Computed values

With optB88-vdW//rev-vdW-DF2, we obtain for the reaction RhF2* + H* → RhF* + HF* on Al/Rh-terminated RhAl(110) (remark: the same calculation in rev-vdW-DF2 missed its lab check; only an estimate, as no saddle converged; further bonds break past the saddle) an activation energy relative to the separately adsorbed reactants of 1.45 eV.
With ωB97X-D3(BJ), we obtain for gaseous Co(NO)⁺ (doublet, cation of: nitrosylcobalt) a Co partial atomic charge (Hirshfeld) of 0.76 e, a Hirshfeld charge on the nitrosyl ligand of 0.24 e, a Hirshfeld ρ_s(Co) of 1.86 and a Hirshfeld spin population on the nitrosyl ligand of -0.86.
Calculations on Ga-vacancy-assisted migration of Ga-site Y in gallium nitride (path: the lowest for long-range travel within one plane, charge -3) with HSE06 hybrid DFT (remark: a rival form or path lies close; not checked against measurements) yield a lowest principal value of the elastic dipole difference, saddle point minus orientation-averaged ground state (positive = expansive) of -4.0 eV, a ΔP_2 (ΔP_1 ≤ ΔP_2 ≤ ΔP_3), principal values of the saddle-point elastic dipole minus the orientation-averaged ground-state dipole, positive = expansive of 7.7 eV and a highest principal value of the activation elastic dipole tensor (saddle point minus orientation-averaged ground state, positive for expansion) of 12.2 eV.
With r2SCAN ΔSCF on HSE06 geometries, we obtain for an Al atom (bonded to 4 O at 1.73 to 1.78 Å; 4.8 Å from the defect's centre; 0.9 Å into the amorphous Al2O3 from the interface) at interstitial H (charge -1; 0.5 Å into the amorphous Al2O3 from the interface) in a stack of amorphous Al2O3 on amorphous SiO2 (remark: atoms' shifts narrowly missed their lab check; one small model of the interface; includes a wider rearrangement of the stack; the frozen core made Al's shifts 12% off in test molecules; not converged with the cell's size) an Al 2p core-level shift relative to the same atom in the defect-free structure of -0.34 eV.